formula & symmetry & method & incompressibility [GPa] \\
\hline
trigonal As1 Ga1 In2 Sb2 & P3m1, No. 156 & SevenNet-0 (machine-learned potential) & 39 \\